Computed values

When a nanosheet of ordered MoSe0.5Te1.5 (space group #10) (number of layers: 2) is calculated with HSE12, the electron affinity χ is 3.9 eV. When AgSnCl3 (space group #148) is calculated with PET-MAD-S 1.6 (machine-learned potential), the G_Hill is 2.94 GPa, the aggregate Young's modulus Y (VRH) is 8.45 GPa, the c11 is 35.06 GPa, the c12 is 28.85 GPa, the c13 is 15.01 GPa and the c33 is 25.37 GPa. When a P atom occupying a Te lattice site (PTe) in Hf3Te (space group #1) (substitution level 1/8) is calculated with HSE06, the mean density of states in a window of roughly ±0.4 eV centred on E_F is 0.485 states/eV per atom. When Ge substituting for As in BaMgAsH (space group P3m1) (1 in 9) is calculated with TASK, the calculated largest gap near E_F is 1.449 eV and the calculated energy gap between occupied and unoccupied states is 1.123 eV. When a P atom occupying a Se lattice site (PSe) (site 3 of 4) in ordered Cd0.75Hg0.25Se (space group #6) (12.5% P-doped) is calculated with HSE06, the calculated largest gap near E_F is 1.046 eV and the calculated energy gap between occupied and unoccupied states is 0.000 eV. We ran optPBE-vdW on the (1 1 0) facet of Sr2MgBi2 (space group #36) (14.1 Å thick film) (remark: doubtful: it includes the strain energy of another functional's geometry) and found that its E_surf is 0.8 J/m2. We ran optB86b-vdW on the (1 1 0) facet of Ir7Rh3 (space group #12) (11.0 Å thick film) and found that its workfunction is 5.5 eV. We ran PBEsol on the (0 1 0) facet of Al2MnWO8 (space group #65) (9.7 Å thick film) and found that its magnetic moment is 0.2 μ_B/atom. We ran PBEsol+DMFT on Ti2W3C2N3 (space group #156) and found that its maximum long-time d-shell magnetic moment in the paramagnetic phase is 0.166 μB and its maximum instantaneous local moment of a d shell is 1.502 μB. When Cs2RuF2IBr3 (space group #42) is calculated with optB88-vdW, the magnetic moment is 0.2 μ_B/atom. We ran PBEsol on O substituting for N (site 2 of 3) in Ti7C2N5 (space group R-3m) (20% O) and found that its mean density of states in a window of roughly ±0.4 eV centred on E_F is 0.419 states/eV per atom. When the (10-11) facet of MnSn (space group #191) (4.2 Å thick film) is calculated with r²SCAN, the maximum site-projected spin moment is 4.057 μB. We ran HSE06 on a Ge atom occupying a P lattice site (GeP) (4-fold site) in Ca2AgZn2P3 (space group #194) (substitution level 1/18) and found that its substitution energy is 1.4 eV. When a Pb atom occupying a Ge lattice site (PbGe) (next to 2 Ge, 4 Hf and 3 Zr) in ordered Hf0.5Zr0.5Ge (space group #26) (substitution level 1/16) is calculated with HSE06 (remark: doubtful: it includes the strain energy of another functional's geometry), the substitution energy is 2.1 eV. When an As atom occupying a P lattice site (AsP) (next to 3 Mo and 3 Ta) in TaNbMo4P6 (space group #187) (substitution level 1/18) is calculated with r²SCAN, the unit-cell parameter a is 3.266 Å, the length of lattice vector c is 19.45 Å, the avg. dopant–NN distance (6 neighbors) is 2.552 Å and the ΔV/V (per-atom volumes) is 0.603 %. When a Mg atom occupying a Ti lattice site (MgTi) (site 2 of 3) in Ti5Cu3 (space group #123) (substitution level 1/20) is calculated with r2SCAN+rVV10, the substitution energy is 1.0 eV.